DFT results

When Mg7 O8 Sr1 in P3m1 is calculated with PBEsol, the electron effective mass m* is 0.34 m0.
When Cd1 Mg1 O2 in R3m is calculated with HSE06, the electron effective mass m* is 0.28 m0.